Simulation summary

| Compound | Symmetry | Method | Result |
|---|---|---|---|
| TiMnAu4 | P4/mmm | r²SCAN | magnitude of the Ti spin magnetic moment with spin-orbit coupling 0.66 μB; magnitude of the Mn spin magnetic moment with spin-orbit coupling 4.20 μB; total spin magnetic moment with spin-orbit coupling 3.42 μB per formula unit |
| tetragonal ScTaVO$_6$ | P4$_2$nm, No. 102 | r2SCAN+U | magnitude of the V spin magnetic moment with spin-orbit coupling 0.82 μB; total spin magnetic moment with spin-orbit coupling 1.00 μB per formula unit |
| MnPd4PtP | P4/mmm | r²SCAN | magnitude of the Mn spin magnetic moment with spin-orbit coupling 4.21 μB; total spin magnetic moment with spin-orbit coupling 4.51 μB per formula unit |
| monoclinic CoIF$_2$ | C2/m, No. 12 | r2SCAN+U+rVV10 | magnitude of the Co spin magnetic moment with spin-orbit coupling 2.63 μB |
| monoclinic Tl$_2$UPuBr$_8$ | P2/m, No. 10 | r2SCAN+U | magnitude of the U spin magnetic moment with spin-orbit coupling 2.62 μB; magnitude of the Pu spin magnetic moment with spin-orbit coupling 4.65 μB; total spin magnetic moment with spin-orbit coupling 7.75 μB per formula unit |
| rhombohedral Cm$_6$TeO$_{12}$ | R$\bar{3}$, No. 148 | r²SCAN | magnitude of the Cm spin magnetic moment with spin-orbit coupling 6.12 μB |
| K2Pd2USe4 | C2/m, no. 12 | r2SCAN+rVV10 | magnitude of the U spin magnetic moment with spin-orbit coupling 1.40 μB |
| trigonal Tl$_3$AgMn$_2$Cl$_8$ | P$\bar{3}$m1, No. 164 | r2SCAN+U+rVV10 | magnitude of the Mn spin magnetic moment with spin-orbit coupling 4.26 μB |